DFT results

DFT-LDA gives a neutral Al vacancy (next to 2 N) in Ga6Al2N5As3 [P1] (32-atom cell, from the pure elements) (remark: doubtful: it includes the strain energy of another functional's geometry) a defect formation energy of 2.47 eV.
r2SCAN+SOC gives a neutral vacancy on the calcium sublattice (VCa) in tetragonal AgPt3Ca2Ge4 [P-4m2] (simulation box of 30 atoms) a density of states within about 0.4 eV of the Fermi level of 0.421 states/eV per atom.
BEEF-vdW predicts that a clinopyroxene ScNaGe2O6(001) slab (slab thickness = 10.7 Å) has an ionization energy of 6.10 eV.
MS-PBEl gives the neutral hydrogen interstitial (H_i) in orthorhombic AlSc6Mg5 [Cmmm] (36-atom supercell, referenced to the pure elements) (remark: doubtful: it includes the strain energy of another functional's geometry) a defect formation energy of -0.39 eV.
rVV10 predicts that a substitutional iodine impurity at the tellurium site (ITe) (site 1 of 3) in monoclinic MoWSTe3 [Cm] (substituted fraction x = 1/12) (remark: doubtful: it relaxed to a cell whose proportions differ from the given one's by over 8%) has a net spin moment of the cell of 0.556 μB and a largest spin moment on one atom of 0.205 μB.
HSE06 hybrid DFT gives a rhombohedral AlPd2Sc4(0001) slab [R-3m] (slab thickness = 7.3 Å) a work function of 2.74 eV.
r2SCAN meta-GGA gives rhombohedral GaCdSbTe [R3m] (remark: doubtful: the gap is so narrow that the bands may be inverted) a hole mass (harmonic mean over directions) of 0.055 m_e.
r2SCAN+rVV10 gives hexagonal Ga6Ni4Ca [P-6m2] a density of states within about 0.4 eV of the Fermi level of 0.376 states/eV per atom.
r2SCAN meta-GGA gives a rhombohedral Ni7Ti6(10-11) slab [R-3m] (slab thickness = 4.0 Å) a surface energy of 2.48 J/m2.
HSE06 hybrid DFT gives a trigonal Nb10Ge7(11-20) slab [P-31m] (slab thickness = 7.8 Å) (remark: doubtful: it includes the strain energy of another functional's geometry) a surface energy of 2.30 J/m2.
r2SCAN meta-GGA gives a substitutional antimony impurity at the arsenic site (SbAs) (site 3 of 7) in monoclinic Al2GaIn4As7 [Cm] (substituted fraction x = 1/21) a lattice constant a of 13.91 Å, a lattice constant b of 4.200 Å, a lattice constant c of 12.61 Å, a mean distance from the doped site to its 4 nearest neighbours of 2.680 Å and a change in volume per atom of 1.180 %.
r2SCAN meta-GGA gives a substitutional tin impurity at the titanium site (SnTi) in a sheet of Ti2ZrHfS8 (substituted fraction x = 1/6) a lattice constant a of 3.582 Å, a lattice constant b of 12.38 Å, a height between the outermost atoms of 3.010 Å, a mean distance from the doped site to its 6 nearest neighbours of 2.567 Å and a change in area per atom of 1.234 %.
HISS gives orthorhombic PdRb2SSe [Cmc21] a calculated smallest direct gap of 3.013 eV and a hole mass (harmonic mean over directions) of 1.302 m_e.
DFT (PBEsol) gives a trigonal Ti6NO(10-11) slab [P-31c] (slab thickness = 8.0 Å) a density of states within about 0.2 eV of the Fermi level of 1.012 states/eV per atom.
r2SCAN meta-GGA gives Mn3Ge [Pm-3m] (remark: doubtful) an energy of formation of -0.07 eV/atom.
HSE06 hybrid DFT gives a hexagonal Al3AuY3Ge2(10-10) slab [P-62m] (slab thickness = 18.1 Å) (remark: doubtful: it includes the strain energy of another functional's geometry) a surface energy of 1.01 J/m2.
DFT-LDA gives tetragonal Pt3Sc2Ca [P4/mmm] a density of states within about 0.2 eV of the Fermi level of 0.545 states/eV per atom.
HSE06 hybrid DFT predicts that W substituting for Sc in Sc3RuAl3Sn2 [P-62m] (1 in 9) has a density of states within about 0.4 eV of the Fermi level of 0.203 states/eV per atom.
DFT (PBEsol) predicts that stannite Ag2CdGeSe4 [I-42m] has a shear modulus (Hill average) of 14.88 GPa, a Young's modulus (Hill average) of 41.03 GPa, an elastic constant C11 of 67.77 GPa, an elastic constant C12 of 50.50 GPa, an elastic constant C13 of 50.47 GPa and an elastic constant C33 of 69.38 GPa.
MS-PBEl predicts that a tetragonal Al3Zr5(101) slab [I4/mcm] (slab thickness = 12.0 Å) has a work function of 3.61 eV. In the lab, Al3Zr5 (phase not stated) shows a work function of 3 eV (1550 K, approximate).
BEEF-vdW gives a neutral Cl vacancy in Na3MoCl6 [P-31c] (40-atom cell, from the pure elements) (remark: doubtful: it includes the strain energy of another functional's geometry) a defect formation energy of 3.44 eV.
DSH gives a substitutional lutetium impurity at the calcium site (LuCa) (site 2 of 3) in rhombohedral Gd4Ca3O9 [R3] (substituted fraction x = 1/6) a calculated widest gap near the Fermi level of 5.207 eV, a calculated gap between filled and empty levels of 0.211 eV, a net spin moment of the cell of 57 μB and a largest spin moment on one atom of 7.078 μB.
EAM (force field) predicts that triclinic AlPtW3Mo2Ti [P1] has a transverse speed of sound in a polycrystal of 2.803 km/s and an elastic Debye temperature of 366.5 K.
BEEF-vdW predicts that a substitutional nitrogen impurity at the oxygen site (NO) (site 1 of 2) in monoclinic BiAuOSe [P21] (substituted fraction x = 1/8) (remark: doubtful: it includes the strain energy of another functional's geometry) has a substitution energy of 3.72 eV.
vdW-DF3-opt1 predicts that an orthorhombic MoTa2Zr2C5(010) slab [Imm2] (slab thickness = 4.5 Å) (remark: doubtful: it includes the strain energy of another functional's geometry) has a surface energy of 1.90 J/m2.
r2SCAN meta-GGA gives tetragonal CoPrGe [P4/nmm] (remark: doubtful: it includes the strain energy of another functional's geometry) an energy of formation of -0.61 eV/atom.
r2SCAN-L gives a substitutional lithium impurity at the nickel site (LiNi) in cubic perovskite NiRbF3 (substituted fraction x = 1/6) (remark: doubtful: the moment doesn't fit the electron count, so bands are partly filled on this k-mesh) a net spin moment of the cell of 2.842 μB and a largest spin moment on one atom of 1.933 μB.
rev-vdW-DF2 gives a substitutional germanium impurity at the gallium site (GeGa) (site 1 of 4) in hexagonal ordered GaTe0.25Se0.75 [P63mc] (with 4.17% germanium) (remark: doubtful) a net spin moment of the cell of 0.249 μB and a largest spin moment on one atom of 0.037 μB.
r2SCAN meta-GGA predicts that hexagonal MoWTa2P4 [P-6m2] has a density of states within about 0.2 eV of the Fermi level of 0.445 states/eV per atom.
HSE06 hybrid DFT predicts that an orthorhombic MoP2(100) slab [Cmc21] (slab thickness = 9.4 Å) has a work function of 4.17 eV.
r2SCAN+D3(BJ)-ATM predicts that a neutral vacancy on the cadmium sublattice (VCd) (next to 4 Se) in rhombohedral Cd2Mg2Se3Te [R3m] (simulation box of 32 atoms) (remark: doubtful) has a net spin moment of the cell of 0.314 μB and a largest spin moment on one atom of 0.199 μB.
r2SCAN+SOC predicts that hexagonal Ga3IrY2 [P63/mmc] has a density of states within about 0.4 eV of the Fermi level of 0.404 states/eV per atom.